r2SCAN predicts that an In atom (bonded to 6 O; 3.85 Å from the defect) at an O vacancy holding one H (charge +1; as H on metal; the missing O was bonded to 2 In and 1 Ga; nearest metals Ga at 1.9 Å, In at 2.0 Å, In at 2.4 Å, Ga at 3.3 Å and Zn at 3.4 Å) in InGaZnO$_{4}$ (amorphous, quench rate = 3 K/ps) (remark: such values missed their lab check, which had only other elements; a learned potential made the glass) has a C_Q (e²qQ/h) of ¹¹⁵In of 166 MHz and an electric field gradient asymmetry parameter of 0.49.